DFT results

r2SCAN+rVV10 predicts that Sr2ZnZrSe5 (Cmc21) has an electron effective mass for density of states calculations of 1.1 m_0, an electron effective density of states (Nc) at 300 K of 2.7e+19 cm⁻³, a spacing of the two lowest CBs of 0.18 eV, a mh of 0.84 m_0, a density of states effective mass of holes of 0.95 m_0 and an effective density of states in the valence band at 300 K of 2.3e+19 cm⁻³. r²SCAN predicts that CaSrBa2O4 (P2/m) has a r²SCAN bandgap excluding SOC of 2.78 eV. r²SCAN gives strontium nitrate (Pa-3) an electron effective mass m* of 19.00 m_0. r²SCAN predicts that scandium zirconate (P1) has an energy separation between the two highest valence bands of 0.04 eV.